When S substituting for Se (site 1 of 4) in TaSe2 (space group P-6m2) (1 in 24) is calculated with r2SCAN+D3(BJ), the density of states within about 0.4 eV of the Fermi energy is 0.635 states/eV per atom.